Computed values

* tetragonal FeRh₂In [P4/mmm], at 9 GPa: SevenNet-l3i5 (machine-learned potential) (remark: doubtful: it relaxed to a cell whose proportions differ from the given one's by over 8%) V/N 14.6 Å3/atom
* rhombohedral BeHgZn₂S₄ [R3m]: MACE-MPA-0 (machine-learned potential) V/N 20.3 Å3/atom
* trigonal NaFeO₆Cl [P312]: HSE06 V/N 10.9 Å3/atom
* cubic YCu₄Ag [F4̄3m]: HISS V/N 15.4 Å3/atom